Simulation summary

ordered Cd0.4Hg0.4Zn0.2S [Cm] / DFT-r2SCAN / harmonic average of the effective mass of holes over crystal directions 0.261 m0
K6B2SbAsP2 [P1] / DFT-PBEsol / harmonic average of the effective mass of holes over crystal directions 1.117 m0 / Voigt–Reuss–Hill shear modulus 7.24 GPa / Young's modulus E in the Hill approximation 19.12 GPa / highest Gamma-point phonon wavenumber of the calculated cell 1040 cm⁻¹ / formation energy referenced to the P1 phases of K6B2AsP3 and K6B2Sb3As 0.064 meV/atom / VRH Poisson's ratio 0.320
NaAgLiRhH6 [P3m1] / OFR2 / harmonic average of the effective mass of holes over crystal directions 0.804 m0
ordered YSc0.5In0.5N2 [Pmmm] / DFT-PBEsol / harmonic average of the effective mass of holes over crystal directions 0.414 m0 / Voigt–Reuss–Hill shear modulus 119.4 GPa / Young's modulus E in the Hill approximation 292.3 GPa / VRH Poisson's ratio 0.224 / longitudinal sound speed in the polycrystalline material 7.361 km/s